NiAs-type PtPb | RPBE + Boltzmann transport with electron-phonon scattering (remark: the same calculation in r2SCAN missed its lab check on Hall coefficients for a constant mean free path) | initial slope dρ_H/dB of the ordinary Hall resistivity for B ∥ a at 295 K (negative if electron-like): -0.810 ×10⁻¹⁰ m³/C | low-field ordinary Hall coeff. (295 K, B ∥ c, n-type negative): -1.29 ×10⁻¹⁰ m³/C | 295 K ordinary Hall coeff. (low field, avg. over directions, − for electrons, + for holes): -0.968 ×10⁻¹⁰ m³/C | phonon-limited Hall mobility at 295 K from direction-averaged transport coefficients: 4.5 cm²/(V s)
gaseous Pd(allyl), name: (allyl)palladium | ωB97M-V//ωB97X-D3(BJ) (remark: lacks the spin-orbit correction) | energy change of the anion on optimisation from the neutral geometry to a rearranged minimum: -0.54 eV